First-principles data

rev-vdW-DF2//r²SCAN+rVV10 predicts that (benzene)(1,3-cyclohexadiene)ruthenium adsorbed on a full inhibitor layer of acetic acid (bound by AcOH → C2H3O2* + ½ H2; 7.6 per nm²) on Ru (0001), bare (1.57 nm² cell) (remark: not checked against measurements) has a molecular adsorption energy (negative if bound) of -0.35 eV. r2SCAN predicts that an In atom (bonded to 5 O; 3.81 Å from the defect) at an O vacancy holding two H (charge 0; as two H on metals; the missing O was bonded to 2 In and 2 Zn; nearest metals Zn at 2.0 Å, In at 2.1 Å, In at 2.2 Å, Zn at 2.5 Å and Zn at 3.4 Å) in amorphous multicomponent oxide with In, Ga and Zn cations in a mole ratio of 2:1:1 (remark: such values missed their lab check, which had only other elements; a learned potential made the glass; the sign means little, as η is near 1) has a ¹¹⁵In quadrupole coupling C_Q (eQV_zz/h) of 184 MHz and an EFG tensor asymmetry of 0.90.